1. silicon loss from adsorbed SiCH3 (SiCH3* → CH3* + Si*) on the Co/Si-terminated CoSi2(110) slab: rev-vdW-DF2 r(C···Si) of the scissile bond in the transition structure 2.80 Å, imaginary frequency of the transition state (magnitude, rigid slab) 49 cm⁻¹, Bader charge on the adsorbate in the transition state (net) -0.03 e, ZPE difference between transition state and initial state -0.04 eV
2. Si (elemental silicon), Bi(Si)–C(Si) pair, net spin 1 μB at charge 0 and 0 μB at charge -1: r²SCAN (remark: from an extrapolated curve; such barriers missed their lab check, and real ones can be far lower) classical barrier for hole capture at charge state -1 (configuration-coordinate diagram) 0.79 eV
3. a single Ti adatom on W(100): transition-state theory on r2SCAN+rVV10 (remark: this method missed its lab check on barriers; the slab's magnetism may be an artefact) jump rate per path along the easiest diffusion direction at 25 °C 1.4e-06 s⁻¹, jump rate per path along the easiest diffusion direction at 100 °C 0.0077 s⁻¹, jump rate per path along the easiest diffusion direction at 250 °C 140 s⁻¹, jump rate per path along the easiest diffusion direction at 400 °C 33000 s⁻¹
4. solid Yb(C2H12B2N)2(thf)2 (C2H12B2N has SMILES [BH3-][N+]([BH3-])(C)C), molecular crystal, space group P21/c, 4 formula units per primitive cell: r2SCAN-D4//rev-vdW-DF2 (remark: the same calculation in rev-vdW-DF2 missed its lab check on differences between like compounds; the crystal's bond lengths may be wrong, to judge by measurements) vibrationless sublimation energy Δ_subE at 0 K 129.6 kJ/mol, approximate solid-to-gas enthalpy change at 298 K (static energy change − 2RT) 124.6 kJ/mol, DFT-D4 dispersion term in the electronic sublimation energy 78.6 kJ/mol
5. amorphous HfO2 with 6.7 OH per nm², then modified (added HCl: 0.8 per nm²), recoil ejection of Cl from the surface, kick along the outward normal to the Cl atom, which has 1 Cl-Hf bond to the surface and lies 1.27 Å below the highest atom, 1.19 nm² cell at 0 K, one trajectory after a recoil of 6.928 eV: r2SCAN molecular dynamics (remark: a learned potential made the glass) Cl height change z(8.7 fs) − z(0) 0.53 Å, Cl height change z(17.7 fs) − z(0) 1.05 Å, Cl height change z(26.7 fs) − z(0) 1.54 Å, Cl height change z(35.7 fs) − z(0) 2.01 Å, Cl height change z(46.2 fs) − z(0) 2.54 Å, Cl height change z(56.7 fs) − z(0) 3.03 Å
6. α-cristobalite SiO2(101) with 4.9 single silanols per nm², C atom (in C6H18N3Zr; bonded to 3 H and C; one of 2 alike) of the adsorbed product of the step O-Zr(NEtMe)3* + NH3 → O-Zr(NH2)(NEtMe)2* + HNEtMe (earlier: Zr(NEtMe)4 binds at O-H and loses NEtMe as HNEtMe), coverage 0.61 per nm²: PBEsol ΔSCF on r2SCAN+rVV10 geometries (remark: not checked against measurements; the product may have lower forms) core-level C 1s binding-energy shift relative to C bonded to 3 H and C in gaseous Zr(NEtMe)4 -0.29 eV
7. antipolar orthorhombic (Pbca) HfO2 with N on 1.56% of the anion sites and F on 1.56% of the anion sites, stress-free, Hf32O62NF cell: HSE06 on r2SCAN+rVV10 geometries (remark: not checked against measurements) HOMO energy relative to the polar Pca2_1 phase, anion-aligned 0.09 eV, conduction band edge relative to that of the polar Pca21 phase, with levels aligned at the anions -0.19 eV
8. H-passivated 4H-SiC(0001), one H per surface Si, after H→I exchange of 6.1 atoms per nm², removal of one surface atom as CI4(g), 0.98 nm² cell: r2SCAN+rVV10 (remark: not checked against measurements; an upper bound; on the hexagonally stacked one of this polytype's two terraces) E_removal (easiest site found, any ligands from the surface) 12.61 eV
9. gas-phase protolysis Rh(C2H4)2(acac) + N2H4 → Rh(NH2NH)(C2H4)2 + Hacac, Hacac: acetylacetone (enol), acac: acetylacetonate: ωB97X-D3(BJ) Δ‡S at 298 K and 1 bar (singlet PES, referenced to separated reactants) -164.5 J/(mol K), ZPE(TS) − ΣZPE(isolated reactants) for the singlet path 1.0 kJ/mol
10. B on Si's site near the interface of nitrided SiO2 on the polar faces of 4H-SiC, 3.7 Å into the 4H-SiC from interface 1, the Si face, (0001), of 4H-SiC against nitrided SiO2: TASK (remark: one site in one model; the same calculation in HSE06 missed its lab check) (0/-1) charge transition level above the VBM of 4H-SiC 0.70 eV
11. wurtzite ZnO(10-10) face after fluorination to 11.9 F atoms per nm², surface Zn atom (bonded to 2 O and 2 F, and to Cl of the adsorbate; 2.6 Å below the adsorbate-free surface's top heavy atom) beside reacted TiCl4 (split into Cl3Ti (on F, O and Zn) and Cl (on Zn)), coverage 0.75 per nm²: HSE06 ΔSCF on r2SCAN+rVV10 geometries (remark: its lab check passed, but had no case like this; the surface is metastable, as it has a lower form; other products may be lower) zinc 2p3/2 core-electron binding energy shift (ΔCEBE) from the same level in the substrate 0.84 eV
12. gaseous SiCl3(NSi2H6), name: trichloro(disilylamino)silane: binary-encounter-Bethe (BEB) theory on Hartree-Fock orbitals with an ωB97M-V threshold (remark: this method missed its lab check) peak total electron-impact ionisation cross-section 20.5 Å²